Computed values

B-Ta2O5 (C2/c) / GW (G₀W₀@r2SCAN) / calculated widest gap in the density of states around EF: 4.654 eV / calculated ε(lowest unoccupied) − ε(highest occupied): 4.654 eV; vs observed: Ta2O5 (phase not stated): band gap = 4.0 eV (approximate)
ZnPSeS2, freestanding sheet / HLE16 / calculated widest gap in the density of states around EF: 2.531 eV / calculated ε(lowest unoccupied) − ε(highest occupied): 2.531 eV
Sn2PtSe6 (tin platinum selenide) (P-31m), neutral selenium on the tin site, supercell size: 27 atoms, reference: pure elements / SevenNet-l3i5 (machine-learned potential) (remark: doubtful: it includes the strain energy of another functional's geometry) / defect formation energy: 1.42 eV
intermetallic Ca4ZnCu5Al2 (Amm2) / PET-MAD-S 1.6 (machine-learned potential) / Voigt–Reuss–Hill shear modulus: 28.38 GPa / isotropic Young's modulus in the Voigt–Reuss–Hill (VRH) scheme: 73.23 GPa / ω_max(Γ) of the simulation cell: 259.1 cm-1 / energy of mixing ΔE_mix (reference states: Ca2Zn3Al and Ca2Cu3Al, both in space group P63/mmc): -1.017 meV/atom / Poisson's ratio from the Hill-averaged bulk and shear moduli: 0.290 / aggregate compressional wave velocity VP: 4.616 km/s
Rb2CuF5 (rubidium copper fluoride) (P4/mmm), neutral missing fluorine atom (5-fold site), supercell size: 32 atoms, reference: pure elements / r2SCAN+D3(BJ)-ATM / defect formation energy: 2.33 eV
Al2Se5 (Cc) / rev-vdW-DF2 / calculated energy band gap: 1.34 eV
Ag3AsSe4 (Pmn2_1), (100) face, slab thickness = 4.0 Å / r2SCAN / electron affinity: 4.68 eV
intermetallic Mg2ZnGa9 (P4/mmm), tin incorporated on the gallium sublattice (site 3 of 4), 1/18 substitution / r2SCAN (remark: doubtful: the cells may differ in a second way, such as a distortion that only some of them made, so their differences needn't come from the stated change) / unit-cell edge length a: 4.148 Å / lattice parameter c: 12.68 Å / average of the 12 shortest interatomic distances from the doping site: 3.065 Å / relative change in mean atomic volume: 3.848 %
Cs2Hg3Ge2S8 (P-1), (001) face, slab thickness = 8.5 Å / HSEsol / calculated direct band gap: 3.008 eV
MgCdSSe (Cm) / r2SCAN / hole effective mass (harmonic mean over directions): 0.521 m₀
Sr2P (strontium phosphide) (Fd-3m) / MS-PBEl (remark: doubtful: it includes the strain energy of another functional's geometry) / E_f: -0.94 eV per atom
Sn4Ge11Si (P3m1), neutral Ge vacancy (site 6 of 11), 48-atom cell, from the pure elements / r2SCAN / defect formation energy: 2.69 eV
LaVO4 (lanthanum vanadium oxide) (I4_1/a), (001) face, slab thickness = 8.9 Å / PBEsol / electron affinity: 3.92 eV
intermetallic IrRh2Ni2Al5 (P4/mmm), (110) face, slab thickness = 8.3 Å / SG4 (remark: doubtful: it includes the strain energy of another functional's geometry) / surface energy γ: 2.01 J/m2
AlGaGe2S6 (P312) / HSE06+D3 / 50th-percentile optical transition energy: 6.840 eV / energy of mixing ΔE_mix (reference states: AlGeS3 and GaGeS3, both in space group P-31m): 0.570 meV/atom
Y3Ru2Au (P4/mmm), Li substituting for Au, 1 in 4 / SOGGA / density of electronic states g(E) within roughly 0.4 eV on either side of the Fermi level: 0.556 states/eV per atom
Pt5SnSb (P4/mmm), neutral Pt vacancy (10-fold site), 28-atom cell / r2SCAN / density of electronic states g(E) within roughly 0.4 eV on either side of the Fermi level: 0.367 states/eV per atom
MAX-phase Ti2GaC, lithium incorporated on the gallium sublattice, 1/8 substitution / PBEsol / density of electronic states g(E) within roughly 0.4 eV on either side of the Fermi level: 0.486 states/eV per atom
intermetallic Ti2InGa (P4/mmm), (110) face, slab thickness = 8.1 Å / r2SCAN / avg. NN distance rNN: 2.781 Å / extent of the slab's atomic coordinates along the surface normal: 6.529 Å / separation of the closest pair of atoms: 2.689 Å
intermetallic Y4Ru2Ag (R-3m), (0001) face, slab thickness = 7.7 Å / PBEsol+DMFT / largest lasting magnetic moment of any d shell in the paramagnetic regime: 0.036 Bohr magnetons / highest instantaneous on-site magnetic moment of the d electrons: 1.460 Bohr magnetons / QP mass enhancement: 1.042
intermetallic Ca2Mg10AlGa3 (C2) / BEEF-vdW (remark: doubtful: it includes the strain energy of another functional's geometry) / E_f: -0.14 eV per atom
KZnP (potassium zinc phosphide) (P6_3/mmc) / HSE06 / calculated energy band gap: 1.62 eV
MgPbSn2Te4 (magnesium lead tin telluride) (P2/m), neutral missing tellurium atom (next to 1 Mg, 2 Pb and 3 Sn), 32 atoms per supercell / r2SCAN / average outward breathing displacement of the defect's nearest neighbours: -0.127 Å / largest host-atom relaxation distance: 0.519 Å
Ge2Sb2SeTe4 (Cm), cadmium incorporated on the antimony sublattice (next to 2 Se and 4 Te), 1/8 substitution / SOGGA11 (remark: doubtful: it includes the strain energy of another functional's geometry) / substitution energy: -0.59 eV
CuAl2-type AgIn2, tungsten incorporated on the silver sublattice, 1/8 substitution / PBEsol / density of electronic states g(E) within roughly 0.4 eV on either side of the Fermi level: 0.486 states/eV per atom
UPAs (P4/nmm) / MVS / density of electronic states g(E) within roughly 0.2 eV on either side of the Fermi level: 0.461 states/eV per atom / electron spin polarization in an energy window around EF: 41.12 % / largest local spin magnetic moment μ_spin: 1.923 Bohr magnetons
La2RhSi3 (lanthanum rhodium silicide) (P6/mmm), neutral silicon on the rhodium site, supercell size: 24 atoms, reference: pure elements / SevenNet-0 (machine-learned potential) / defect formation energy: 1.37 eV
K3Na3Nb8P5O35 (R32), chlorine incorporated on the oxygen sublattice (site 6 of 7), 1/35 substitution / SevenNet-l3i5 (machine-learned potential) / substitution energy: 3.14 eV
MnSn4Te5 (manganese tin telluride) (I4), (110) face, slab thickness = 6.9 Å / PBEsol+SOC (remark: not the ground state; doubtful: it includes the strain energy of another functional's geometry) / surface energy γ: 0.29 J/m2
In2S3 (indium sulfide) (R-3c), (10-10) face, slab thickness = 5.7 Å / sX-LDA / E_vac − E_VBM: 7.16 eV
La3GeS2 (P-3m1), (11-20) face, slab thickness = 6.4 Å / LDA (remark: doubtful: it includes the strain energy of another functional's geometry) / surface energy γ: 1.25 J/m2
intermetallic Ba2SrCa (F-43m) / r2SCAN / atomic volume: 56.2 Å³/atom